Relaxed structures from a DFT study of the aqueous cleavage of the Sc-N bond of ScF2(H2O)-NHSc(OH)2(H2O) (a cluster model of ScN) by OH⁻; 3 further explicit waters, hydrolysis

They can include metastable forms and fragments. Learned potentials proposed many of the starting structures.

The reactants' complex (2 F, 14 H, 1 N, 8 O and 2 Sc atoms, charge -1, singlet), relaxed in B3LYP-D4 in a continuum of water:
27
pbc="F F F"
O -2.263 -2.949 0.63
Sc -1.314 -1.27 0.108
O 0.236 -2.598 -0.856
O -2.443 0.095 1.113
N 0.478 -0.508 1.077
Sc 2.053 0.52 -0.178
O 1.25 2.355 0.879
F 3.452 0.239 1.169
F 3.134 1.809 -1.237
O 0.481 1.008 -1.738
O 2.376 -1.221 -1.219
O -1.626 -0.514 -1.762
O -1.342 2.448 1.43
H -3.084 -2.911 1.138
H -0.015 -3.066 -1.666
H -1.789 1.544 1.325
H -3.392 0.173 0.943
H 0.999 -1.289 1.491
H 0.223 0.087 1.87
H 0.271 2.398 1.094
H -0.355 0.439 -1.83
H 1.113 -2.106 -1.055
H 3.157 -1.744 -0.99
H 0.836 1.123 -2.632
H -2.408 0.042 -1.892
H -1.494 2.706 2.35
H 1.464 3.191 0.438

The products' complex (2 F, 14 H, 1 N, 8 O and 2 Sc atoms, charge -1, singlet), relaxed in B3LYP-D4 in a continuum of water:
27
pbc="F F F"
O 1.707 3.416 -0.657
Sc 0.521 1.862 -0.413
O 0.159 0.726 -2.049
O 2.291 0.559 -0.075
N 0.127 1.191 1.739
Sc -0.097 -2.532 0.662
O 1.826 -1.874 0.539
F 0.086 -3.198 2.497
F -1.5 -1.211 1.15
O -0.633 -4.306 -0.071
O -0.235 -1.759 -1.439
O -1.31 2.699 -0.42
O -3.011 0.558 -0.284
H 1.383 4.284 -0.934
H -0.569 1 -2.625
H 2.93 0.555 -0.803
H 2.126 -0.43 0.166
H -0.359 1.902 2.291
H 0.958 0.917 2.269
H 2.408 -2.107 1.276
H -0.727 -4.434 -1.025
H -0.089 -0.778 -1.679
H -1.025 -2.037 -1.926
H -0.491 0.369 1.705
H -1.572 3.37 0.227
H -2.48 -0.099 0.212
H -2.424 1.356 -0.334

The products' complex (2 F, 14 H, 1 N, 8 O and 2 Sc atoms, charge -1, singlet), relaxed in B3LYP-D4 in a continuum of water:
27
pbc="F F F"
O 3.141 1.378 1.903
Sc 1.508 0.883 0.864
O 1.549 -1.15 1.159
O -0.357 1.024 1.68
N 1.281 3.196 0.443
Sc -1.939 -1.689 -1.215
O -3.521 -2.314 -0.142
F -1.66 -3.402 -2.135
F -2.895 -0.772 -2.673
O -0.645 -2.276 0.498
O 0.035 -1.085 -2.106
O 1.63 0.69 -1.161
O -1.913 0.32 -0.258
H 3.626 0.704 2.399
H 2.317 -1.676 0.896
H -0.574 0.447 2.426
H -1.106 -2.48 1.324
H 2.081 3.591 -0.059
H 1.19 3.734 1.308
H -4.023 -1.689 0.398
H 0.251 -1.837 0.759
H 0.669 -0.37 -1.739
H 0.596 -1.808 -2.422
H 0.453 3.411 -0.119
H 1.682 1.461 -1.742
H -1.317 0.606 0.52
H -2.058 1.105 -0.805
